Calculations on the (001) surface plane of La2 O6 Sn1 Sr1 (No. 14) (film thickness 12.0 Å) with DFT-LDA yield an ionization potential of 5.4 eV. With HSE06 hybrid DFT, we obtain for Hg1 Mg2 Se4 Zn1 (No. 121) a calculated widest gap near the Fermi level of 2.114 eV and a calculated gap between filled and empty levels of 2.114 eV. With vdW-DF-C09, we obtain for a V_F[0] center in F6 Na1 Rh1 Sr1 (No. 149) (calculated in a cell of 27 atoms) a net spin moment of the cell of 1 μB and a largest spin moment on one atom of 0.803 μB. Calculations on MgCuP (P63mc) with PET-MAD-S 1.6+D3(BJ) (machine-learned potential) yield a bulk modulus of 97 GPa. With r2SCAN meta-GGA, we obtain for Ag1 Au7 Pd2 Pt1 (No. 8) a density of 17.03 g/cm³, a mean distance to the nearest neighbour of 2.834 Å, a lattice constant a of 14.62 Å, a lattice constant b of 4.079 Å, a lattice constant c of 6.419 Å and a β of the conventional cell of 105.2 °. With DFT (PBEsol), we obtain for the (11-20) surface of NiAgCu2In2 (P3m1) (4.4 Å film) (remark: doubtful) a density of states within about 0.2 eV of the Fermi level of 0.438 states/eV per atom. With HSE06 hybrid DFT, we obtain for the (110) surface plane of Co1 Pd3 (No. 123) (film thickness 7.6 Å) (remark: doubtful: it includes the strain energy of another functional's geometry) a surface energy of 1.6 J/m². With r2SCAN meta-GGA, we obtain for SrCuGaSi2 (I-4m2) a density of states within about 0.2 eV of the Fermi level of 0.180 states/eV per atom. Calculations on the (110) surface of V5CoPt4 (P4/mmm) (3.8 Å film) with r2SCAN meta-GGA yield a mean distance to the nearest neighbour of 2.458 Å, a distance between the film's outermost nuclei of 1.847 Å and a shortest distance between two atoms of 2.281 Å. With PET-OMat-S (machine-learned potential), we obtain for a P_As center in As4 S1 Sc5 (No. 87) (on 1 of 16 sublattice sites) a substitution energy of -0.3 eV. With r2SCAN+SOC, we obtain for Sb3 Sc2 Y3 (No. 193) a density of states within about 0.4 eV of the Fermi level of 0.768 states/eV per atom. With optB86b-vdW, we obtain for Rh substituting for Co in MgIrCoAl (F-43m) (1 in 8) (remark: doubtful: it includes the strain energy of another functional's geometry) a substitution energy of -1.1 eV. With HSEsol, we obtain for Fe4 Mg1 Mn2 N2 Zn1 (No. 139) a net magnetic moment of 1.7 μB per atom. Calculations on a film, in (001) orientation, of Na2 O3 Ti1 (≈8 Å thick, Na → Ag substitution at the outermost Na sites) with DFT (PBEsol) yield a mean distance to the nearest neighbour of 1.917 Å, a height between the outermost atoms of 6.824 Å and a distance from a replaced site to the nearest atom of the rest of the film of 2.104 Å. Calculations on a film, in (0001) orientation, of Ni2 Sn3 (≈12 Å thick, Sn → Al substitution at the outermost Sn sites) with MGGAC yield a calculated band gap of 0.0 eV. Calculations on Cr2 Fe5 (No. 139) with r2SCAN meta-GGA yield a formation energy of 0.1 eV per atom. With HSE06 hybrid DFT, we obtain for the (112̄0) surface plane of Al3 In2 P4 Sb1 (No. 160) (film thickness 6.1 Å) a surface energy of 0.7 J/m². Calculations on Hf1 Mn3 Nb1 Ti1 (No. 139) with DFT-LDA yield a density of states within about 0.4 eV of the Fermi level of 0.985 states/eV per atom, a spin polarisation near the Fermi level of -25.93 % and a largest spin moment on one atom of 1.209 μB. With PET-OMAD-S+D3(BJ) (machine-learned potential), we obtain for the (110) surface of GeTe2 (I-42d) (8.2 Å film) a surface energy of 0.6 J/m². Calculations on Cl substituting for O in Ra2CaPtO6 (Fm-3m) (1 in 24) with DFT (PBEsol) (remark: doubtful: the cell isn't fully relaxed) yield a substitution energy of 0.9 eV. Calculations on a Cd_Cu center in chalcopyrite CuInS₂ (No. 122) (10% Cd doping) with SOGGA yield a calculated gap between filled and empty levels of 0.000 eV. Calculations on a Br_Te center (site 1 of 3) in a sheet of Pt4 S2 Se3 Te3 (on 1 of 6 sublattice sites) with r2SCAN+D3(BJ)-ATM yield a calculated gap between filled and empty levels of 0.000 eV. Calculations on the (110) surface plane of Mg1 Rh5 Zr4 (No. 123) (film thickness 9.2 Å) with r2SCAN+rVV10 yield a surface energy of 1.8 J/m². Calculations on a V_C[0] center (site 1 of 5) in C5 Si7 (No. 6) (calculated in a cell of 48 atoms) with HSE06 hybrid DFT yield a density of states within about 0.4 eV of the Fermi level of 0.140 states/eV per atom. Calculations on Ti substituting for Cr (next to 2 Br and 4 Te) in a sheet of Cr2Te2BrI (1 in 12) with HSE06 hybrid DFT (remark: doubtful) yield a work function of 5.7 eV. Calculations on In5 Sn2 (No. 12) with optB88-vdW yield a density of states within about 0.4 eV of the Fermi level of 0.485 states/eV per atom. With r2SCAN meta-GGA, we obtain for K2NaH3Cl6 (C2/m) an energy of mixing from KHCl2 and NaHCl2 in the R-3m structure of 3.259 meV/atom. Calculations on the (112̄0) surface plane of F6 K1 Rh1 (No. 166) (film thickness 7.5 Å) with r2SCAN meta-GGA yield a surface energy of 0.1 J/m². Calculations on In12 S1 Se15 (No. 160) with HSE06+D3(BJ) yield a density of states within about 0.4 eV of the Fermi level of 0.149 states/eV per atom. Calculations on Cu substituting for Ta in A15 Ta3Au (Pm-3n) (1 in 24) with HSE06 hybrid DFT yield a substitution energy of 0.5 eV. With HSE06 hybrid DFT, we obtain for Fe5 Mn1 (No. 191) (remark: doubtful: the cell and its end members may not have kept one structure) an energy of mixing from Fe and Mn in the P6/mmm structure of 1642 meV/atom. With PET-MAD-S 1.6 (machine-learned potential), we obtain for a Bi_Sn center in Au1 In3 Sb1 Sn1 (No. 25) (on 1 of 4 sublattice sites) a substitution energy of -0.1 eV.